a Ge dangling bond (backed by two Si and one Ge) near the interface of SiO2 on relaxed Si0.25Ge0.75(001), 0.9 Å into the Si0.25Ge0.75 from interface 1, total charge 0, reaction: Ge• + HF → Ge-F + H by LC-ωPBE (remark: one path at one site in one model; the released atom ends up bonded, not free; an end point may not be fully relaxed; the products have a lower arrangement; not checked against measurements) -> reverse barrier 1.17 eV, reaction energy (final less initial state) 0.45 eV
BPSG with an atomic ratio B:P:Si = 3:2:14 (modeled as Si$_{28}$B$_6$P$_4$O$_{75}$), reaction P-O + CH3OH → P-OCH3 + H-O of one molecule with one P-O bond, reactant complex at one typical site, bond length 1.57 Å, attacked P bound to 4 O, leaving O bound to 1 P and 1 Si with a bond angle of 163° by r2SCAN+rVV10 (remark: the glass is a bond-switching model) -> Bader charge of the attacked P 3.78 e, Bader charge of the leaving O -1.61 e, Bader charge of the molecule's O -1.20 e, Bader charge of the transferred H 0.64 e